Calculated properties

| Compound | Symmetry | Case | Method | Remark | Highest phonon wavenumber at q = 0 (without LO–TO splitting) [1/cm] |
|---|---|---|---|---|---|
| K2SeSO5 | P1 | - | GGA-PBEsol | without LO-TO splitting | 1087 |
| orthorhombic ZnBiBr | #63 | on the lattice of ZnBiI | HSE06+D3(BJ) | without LO-TO splitting | 196 |